Crystal  Space group  Method  Result
Sc3MnIr4  P4/mmm  r2SCAN  Sc-3d N(E$_F$) per eV per Sc atom 0.15; Mn-3d N(E$_F$) per eV per Mn atom 0.29; Ir-5d N(E$_F$) per eV per Ir atom 0.32
tetragonal Ga$_4$Ba  I4/mmm  r2SCAN  barium electric field gradient (V$_{zz}$) 4.02 ×10²¹ V/m²; (V$_{xx}$ − V$_{yy}$)/V$_{zz}$ at the Ba site 0.00; magnitude of the Ba quadrupole coupling constant 23.0 MHz; frequency of the uppermost Ba NQR line 11.5 MHz
monoclinic BiSnGa$_2$  P2$_1$/m  r2SCAN+rVV10  mean Bader basin volume V$_{Bader}$ of Ga 19.9 Å^3; mean Bader basin volume V$_{Bader}$ of Sn 27.2 Å^3; mean Bader basin volume V$_{Bader}$ of Bi 32.5 Å^3
BaPtSb  P-6m2  r2SCAN+rVV10  volume-normalised absorption cross-section of a small spherical particle in water over 400–700 nm 29 μm²/μm³; volume-normalised absorption cross-section of a small spherical particle in water over 700–1350 nm 4.7 μm²/μm³
C5H6AgN3O2  Fdd2  r2SCAN+rVV10  shear modulus μ 12.0 GPa; Young's modulus (Y) 30.7 GPa; Poisson's ratio ν 0.28; density 2.22 g/cm^3; bulk modulus B 16.4 GPa; universal anisotropy index (5G_V/G$_R$ + K$_V$/K$_R$ − 6) 3.3
orthorhombic AlZn$_2$Sc$_3$  Cmmm  r2SCAN  magnitude of the Al quadrupole coupling constant 1.54 MHz; frequency of the uppermost Al NQR line 0.431 MHz
monoclinic SnU$_2$Rb$_2$Te$_6$  C2/m  r2SCAN+rVV10  enthalpy of formation -1.0 eV/atom
Na4UO5  I4/m  r2SCAN  U 6d orbital occupancy per atom 1.8; mean energy of the filled uranium 6d states measured from the valence band edge -2.90 eV; U 5f orbital occupancy per atom 2.5; mean energy of the filled uranium 5f states measured from the valence band edge -1.57 eV; O 2p orbital occupancy per atom 4.8; mean energy of the filled oxygen 2p states measured from the valence band edge -1.74 eV
orthorhombic GaK$_4$CsO$_4$  Pbca  r2SCAN  average volume per atom 20 A^3/atom
monoclinic PbBe$_2$P$_2$O$_8$  P2$_1$/c  r2SCAN shifted to the HSE06 gap with spin–orbit coupling  long-wavelength index of refraction 1.74; clamped-ion dielectric permittivity ε(∞) 3.01; 589 nm refractive index 1.76; long-wavelength Δn 0.019; Δn at 589 nm 0.020; V$_d$ 45
orthorhombic WTe$_2$I  Pmmn  r2SCAN+rVV10  mean Bader basin volume V$_{Bader}$ of W 16.1 Å^3; mean Bader basin volume V$_{Bader}$ of Te 31.4 Å^3; mean Bader basin volume V$_{Bader}$ of I 40.1 Å^3
triclinic PbNa$_4$O$_4$  P-1  r2SCAN  energy separation between the two highest valence bands 0.00 eV